DFT results

DFT (r2SCAN) run on FeV2Se4 [C2/m, #12] finished: maximum ρλ over the transport axes = 260 ×10⁻¹⁶ Ω m²
r²SCAN+U run on Ac2ScMoO6 [P21/c] finished: separation of the two highest valence bands in the VBM spin channel = 0.13 eV
DFT (r2SCAN) run on Rb2Al2Sb2O7 [P-3m1, #164], 121Sb Mössbauer effect finished: Sb Mössbauer isomer shift with respect to InSb = -1.03 mm/s, electric quadrupole interaction parameter eQV_zz for antimony = 14.81 mm/s, electric field gradient Vzz at Sb = -33.8 ×10²¹ V/m², electric field gradient asymmetry η at the antimony nucleus = 0.00
DFT (r2SCAN) run on Fe12CoGe3 [Pm-3m] finished: total magnetic moment per atom = 2.06 μ_B/atom
r²SCAN+U run on MgNi2O4 [Cm] finished: minimum nickel–oxygen bond distance d_min = 1.87 Å, minimum magnesium–oxygen bond distance d_min = 1.94 Å
DFT (r2SCAN) run on Zr4InAlC2 [P-6m2, #187] finished: 4d orbital population per Zr atom (occupied states) = 2.9, band center ε_4d − EF of occupied Zr states = -2.30 eV, 5s orbital population per In atom (occupied states) = 1.2, band center ε_5s − EF of occupied In states = -5.15 eV, 5p orbital population per In atom (occupied states) = 2.2, band center ε_5p − EF of occupied In states = -2.18 eV
DFT (r2SCAN) run on AgNb3S6 [P63/mcm, #193] finished: elastic constant C11 = 179 GPa, elastic constant C12 = 63.3 GPa, elastic constant C13 = 25.1 GPa, elastic constant C33 = 63.7 GPa, elastic constant C44 = 10.3 GPa
hybrid DFT (HSE06) run on NaLi3MnN3 [R-3] finished: maximum magnitude of the atomic-sphere moment μ(Mn) = 1.09 μB